Simulation summary

With DFT-HSE06, we obtain for Bi₃Te₄ (Cmmm) a density of states within about 0.4 eV of the Fermi level of 0.344 states/eV per atom.
Calculations on A15 PtTa₃ with r2SCAN+SOC yield a density of states within about 0.4 eV of the Fermi level of 0.912 states/eV per atom.